Simulation summary

Compound; Space group; Method; Shear modulus of elasticity [GPa]; Young modulus [GPa]; Poisson's ratio; ρ [g/cm^3]; Bulk modulus B [GPa]; Universal anisotropy index A^U
monoclinic La₆Ir₃Au intermetallic; P2₁/m; r2SCAN; 15.4; 42.2; 0.37; 8.91; 49.8; 0.94